DFT results

Mo<sub>3</sub>Rh<sub>5</sub> in Cmmm
functional: r2SCAN meta-GGA
unscreened plasma energy of free electrons: 4.95 eV
least unscreened plasma energy over polarisations: 4.81 eV
lowest plasmon: 9.86 eV
plasmonic quality −ε1/ε2 at 633 nm: 0.29
sunlight absorbed by an opaque piece: 28 %
daylight through a 10 nm film: 9 %